DFT results

Task: estimate the PBEsol result for Mg$_{3}$BeZn$_{2}$S$_{6}$ [Cm].
Answer: enthalpy of formation -1.12 eV/atom

Q: What does PBEsol give for KNdO$_{2}$ [R$\bar{3}$m] (in the RbNdO$_{2}$ lattice)?
A: The density of states N(E) averaged over approximately E$_{F}$ ± 0.2 eV is 1.141 states/eV per atom, the Fermi velocity averaged over the Fermi surface is 0.855 10⁵ m/s, the near-E$_{F}$ spin polarization is 100 % and the largest atomic spin magnetic moment is 2.846 Bohr magnetons.

Q: What does r²SCAN+D3(BJ) give for TaTi$_{2}$Se$_{4}$Te$_{2}$ [P3m1] (biaxially strained by -2% in the (0001) plane) (remark: doubtful: the average over energy may be far from the value at the Fermi level itself, and can even change the other way)?
A: The density of states N(E) averaged over approximately E$_{F}$ ± 0.2 eV is 0.707 states/eV per atom.

Task: estimate the PBEsol result for Mo$_{3}$InO$_{9}$ [P6mm].
Answer: density of states N(E) averaged over approximately E$_{F}$ ± 0.4 eV 0.333 states/eV per atom, near-E$_{F}$ spin polarization 11.28 % and largest atomic spin magnetic moment 0.167 Bohr magnetons

Task: estimate the HSE06 result for KScIn$_{2}$Br$_{6}$ [R3] (ordered R3 structure with 60% unlike-atom pairs).
Answer: a-axis length 7.967 Å, unit-cell parameter c 20.41 Å, theoretical density 3.521 g/cm³ and average nearest-neighbor distance ⟨d$_{NN}$⟩ 2.851 Å

Task: estimate the PET-OMAD-S (machine-learned potential) result for AuAg$_{2}$In$_{4}$ [C2/m].
Answer: G$_{H}$ 15.97 GPa, Young's modulus (Voigt–Reuss–Hill average) 44.46 GPa, Poisson's ratio from the Hill-averaged bulk and shear moduli 0.392, speed of sound (longitudinal, polycrystalline) 3.079 km s⁻¹, polycrystalline transverse sound velocity 1.298 km s⁻¹ and Θ$_{D}$ (elastic) 156.4 K

Task: estimate the RPA@r²SCAN result for NbWS$_{4}$ [R3m].
Answer: enthalpy of formation -1.09 eV/atom

Q: What does v2-sregTM give for VIr$_{4}$Fe$_{3}$ [I4/mmm] (remark: not the ground state)?
A: The net spin moment is 0.97 μB/atom.

Task: estimate the r2SCAN result for Sr$_{3}$Fe$_{2}$PbO$_{9}$ [P$\bar{3}$m1].
Answer: density of states N(E) averaged over approximately E$_{F}$ ± 0.4 eV 0.098 states/eV per atom, near-E$_{F}$ spin polarization 78.95 % and largest atomic spin magnetic moment 3.433 Bohr magnetons

Q: What does r2SCAN give for Sc$_{2}$InGaO$_{6}$ [R3] (ordered R3 structure with 67% unlike-atom pairs) (remark: doubtful)?
A: The directional harmonic mean hole mass ⟨1/m$_{h}$*⟩⁻¹ is 2.266 m₀.

Q: What does LAK give for MgAg$_{2}$Cd [P4/mmm] (remark: doubtful)?
A: The Fermi velocity averaged over the Fermi surface is 12.52 10⁵ m/s.

Task: estimate the r2SCAN result for Zr$_{4}$VMo$_{5}$Ir$_{2}$ [Amm2] (applied [100]–[001] shear of +1.2%).
Answer: density of states N(E) averaged over approximately E$_{F}$ ± 0.4 eV 0.761 states/eV per atom, strain-induced change in total energy 0.510 meV/atom and tangential stress 0.770 GPa

Q: What does DD-r²SCANH give for Ca$_{2}$HgC$_{3}$N$_{6}$ [C2/m] (in the Cd$_{2}$HgC$_{3}$N$_{6}$ lattice)?
A: The computed smallest direct gap is 4.020 eV.

Task: estimate the optB88-vdW result for Ti$_{2}$WMoCo$_{8}$ [P3m1].
Answer: density of states N(E) averaged over approximately E$_{F}$ ± 0.4 eV 1.512 states/eV per atom, near-E$_{F}$ spin polarization -16.56 % and largest atomic spin magnetic moment 0.990 Bohr magnetons

Q: What does HSE06@PBE give for Al6AsP5 [Cm] (+2% uniaxial strain along [001], other dimensions held)?
A: The computed electronic band gap is 2.19 eV.

Task: estimate the r²SCAN+D3(BJ) result for WSSe [Pm] (uniaxially strained by +2.25% along [001]).
Answer: longest S–X distance (X = first-shell neighbor) 2.419 Å